Computed values

| compound | space group | case | theory | remark | surface energy σ [J m⁻²] |
|---|---|---|---|---|---|
| Ta4W3Mo4 | C2/m | (110) surface, 8.9 Å film | DFT-LDA | doubtful: it includes the strain energy of another functional's geometry | 3.57 |
| NiTi | P21/m | (001) surface, 13.9 Å film | DFT-LDA | doubtful: it includes the strain energy of another functional's geometry | 2.03 |
| BaNi2Ga2 (100) surface | I4/mmm | slab thickness = 4.2 Å | HSEsol | doubtful: it includes the strain energy of another functional's geometry | 0.88 |
| Ta3Au2 (001) surface | I4/mmm | slab thickness = 22.8 Å | HSE03 | doubtful: it includes the strain energy of another functional's geometry | 1.79 |
| Hf2CrB6 (10-10) surface | P6/mmm | slab thickness = 4.6 Å | HSE06 hybrid DFT | doubtful: it includes the strain energy of another functional's geometry | 3.28 |
| SrO (10-11) surface | P63/mmc | slab thickness = 6.0 Å | r2SCAN meta-GGA | - | 1.04 |
| Ti4Pd4Zn (001) surface | I4/mmm | slab thickness = 5.7 Å | HSE06 hybrid DFT | doubtful: it includes the strain energy of another functional's geometry | 1.89 |
| Y2Cu2Ga (110) surface | Cmmm | slab thickness = 11.6 Å | SevenNet-l3i5 (machine-learned potential) | - | 0.99 |
| Ta2NbRu (110) surface | Fm-3m | slab thickness = 9.0 Å | SevenNet-0 (machine-learned potential) | - | 2.16 |
| MgZnS2 (010) surface | Pmc21 | slab thickness = 6.8 Å | mBEEF | doubtful: it includes the strain energy of another functional's geometry | 0.58 |
| Mg4IrRhGe2 (11-20) surface | P-6m2 | slab thickness = 4.3 Å | DFT (PBEsol) | - | 1.26 |
| Zr3ZnO (110) surface | Cmcm | slab thickness = 9.7 Å | HSE03 | doubtful: it includes the strain energy of another functional's geometry | 1.91 |
| Cs2SiH6 (110) surface | Fm-3m | slab thickness = 5.9 Å | N12 | doubtful: it includes the strain energy of another functional's geometry | 0.12 |
| SrMgLaIn (110) surface | P4mm | slab thickness = 8.4 Å | HSE06 hybrid DFT | doubtful: it includes the strain energy of another functional's geometry | 0.63 |
| YMn2PN | Cmcm | (100) surface, 7.1 Å film | DFT (PBEsol) | - | 2.33 |
| BaMgS2 (100) surface | Pnma | slab thickness = 10.7 Å | HISS+SOC | doubtful: it includes the strain energy of another functional's geometry | 0.62 |
| SrZn2 (10-10) surface | P63/mmc | slab thickness = 10.0 Å | HSE12s | doubtful: it includes the strain energy of another functional's geometry | 0.50 |
| TaPd | P4/nmm | (110) surface, 4.6 Å film | EAM (force field) | - | 1.67 |
| HfTa4Si3 (101) surface | I4/mcm | slab thickness = 6.8 Å | r2SCAN meta-GGA | - | 2.10 |
| YNi4ZnSn2 (11-20) surface | R-3m | slab thickness = 8.4 Å | GAM | doubtful: it includes the strain energy of another functional's geometry | 1.25 |
| Y2CuGa | Fm-3m | (110) surface, 4.9 Å film | r2SCAN meta-GGA | - | 1.16 |
| ScSH (11-20) surface | P-6m2 | slab thickness = 6.9 Å | r2SCAN+D3(BJ)-ATM | - | 1.39 |
| Pd5Al6 | C2/m | (010) surface, 12.6 Å film | r2SCAN+rVV10 | doubtful: it includes the strain energy of another functional's geometry | 1.59 |
| W2Mo | I4/mmm | (101) surface, 11.9 Å film | PET-OMAD-S (machine-learned potential) | - | 3.73 |